Computed values

formula, symmetry, theory, formation energy [eV/atom]
Ba16Mn7GeO32, C2/m, r²SCAN+U, -2.63
Ca3GaO, "Pm-3m, no. 221", r²SCAN, -1.52